Calculations on the reaction IrO(EtCp)* → Ir(EtCp)* + O* on Ir(211) with RPBE//rev-vdW-DF2 yield an E_a from the adsorbed reactant of 0.40 eV.